Computed values

Ca5As4P4 (C2/m), neutral Li interstitial, 26-atom cell, from the pure elements; PET-OMat-S+D3(BJ) (machine-learned potential); formation energy -0.17 eV
CsRbK2OI2 (I4mm), neutral Cs-on-Rb antisite, 35-atom cell, from the pure elements; SevenNet-0 (machine-learned potential); formation energy -0.07 eV